Calculated properties

r2SCAN+rVV10 predicts that the O-centered Al₂O dangling bond near the monolayer MoS₂–amorphous Al₂O₃ interface after H addition (at a depth of 1.2 Å in amorphous Al₂O₃ from interface 1) (remark: one site in one model; shallow levels aren't counted; a lower structure may be missing) has a stable net charge for a Fermi energy anywhere between the band edges of the MoS₂ monolayer of 0.00 e.

HSE06+D3(BJ) gives an O vacancy with added F near the interface of amorphous HfO2 on monolayer MoS2 (at a depth of 1.1 Å in amorphous HfO₂ from interface 1) (remark: one site in one model; shallow levels aren't counted) a stable net charge for a Fermi energy anywhere between the band edges of the MoS₂ monolayer of 1 e.